DFT results

r2SCAN predicts that a Ga atom (bonded to 4 O; to 5 O without the defect; 3.77 Å from the defect) at an O vacancy holding one H (charge -1; as H on metal; the missing O was bonded to 1 In and 3 Zn; nearest metals In at 1.4 Å, Zn at 2.2 Å, Zn at 2.4 Å, Zn at 3.0 Å and In at 3.2 Å) in a-InGaZnO₄ (remark: not checked against measurements; a learned potential made the glass; metals trap two of the electrons, and in HSE06 such forms are almost never as stable as charge +1; includes a lasting rearrangement of the glass; without the cell's charged background, about 0.2 eV higher per unit of positive charge; with the core hole its sign may differ) has an initial-state Ga 1s core-level binding energy shift relative to the Ga average in the defect-free film of 0.53 eV and an initial-state Ga 1s core-level shift (CLS) from the same atom's binding energy in the pristine structure of 0.13 eV.